Computed values

ThCr2Si2-type LaCo2P2 by GGA-PBEsol -> magnetic moment 0.17 μB per atom; vs experiment: saturation moment per atom 0.156 μB (tetragonal, magnetic measurement)
orthorhombic NbCoCu in No. 74 by r²SCAN -> magnetic moment 0.56 μB per atom
hexagonal ScFeGe in No. 189 by GGA-PBE -> magnetic moment 0.59 μB per atom
Pb2SbVO6 in Amm2, +2% uniaxial strain along [010] by LAK (remark: doubtful: the cells may be in different spin or electronic states, so their differences needn't come from the stated change) -> magnetic moment 0.16 μB per atom
rhombohedral RuCo in No. 166 by GGA-PBEsol (remark: not the ground state; doubtful) -> magnetic moment 0.44 μB per atom
trigonal CoCu2Al in No. 156, P = 10 GPa by RPBE -> magnetic moment 0.22 μB per atom
hexagonal LaCo2B in No. 180 by GGA-PBE -> magnetic moment 0.00 μB per atom
BaCaMnF6 in Aea2 by PBE+U -> magnetic moment 0.00 μB per atom
FeZn13 in C2/m, -2% biaxial strain in the (001) plane by GGA-PBE -> magnetic moment 0.05 μB per atom
Sc2V2GeSi in P4mm by GGA-PBEsol -> magnetic moment 0.10 μB per atom
monoclinic CrFeI4 in No. 8 by vdW-DF2 -> magnetic moment 1.32 μB per atom
rhombohedral Fe5NiO8 in No. 166 by GGA-PBEsol (remark: not the ground state; doubtful) -> magnetic moment 1.45 μB per atom
tetragonal La4Mn3FeSi4 in No. 121 by MS2 (remark: doubtful) -> magnetic moment 0.47 μB per atom
orthorhombic Fe3CoPt4Ag4 in No. 25 by GGA-PBEsol -> magnetic moment 1.08 μB per atom
orthorhombic AsVTe4 in No. 65, P = 0.5 GPa by GGA-PBE -> magnetic moment 0.14 μB per atom
Eu5Cd2Zn3 in P4/mmm by PBE+U -> magnetic moment 3.62 μB per atom
monoclinic MnGaSe2Br in No. 10 by MS2 (remark: not the ground state) -> magnetic moment 1.00 μB per atom
monoclinic Cu2Mn2AsSb in No. 11, uniaxial strain ∥ [100]: -3% by GGA-PBE -> magnetic moment 1.25 μB per atom
HfTiV2O8 in Cm by HSE -> magnetic moment 0.17 μB per atom
TiCrN2 in P-6m2, at 4 GPa by LDA -> magnetic moment 0.15 μB per atom
tetragonal Pb2RuSnO6 in No. 87 by GGA-PBE -> magnetic moment 0.20 μB per atom
monoclinic MnZn2VF10 in No. 14 by PBE+U -> magnetic moment 0.43 μB per atom
CaFe2Ag3Al6 in P6/mmm by GGA-PBE -> magnetic moment 0.27 μB per atom
tetragonal LaYV2O6 in No. 123 by r²SCAN (remark: not the ground state; doubtful) -> magnetic moment 0.40 μB per atom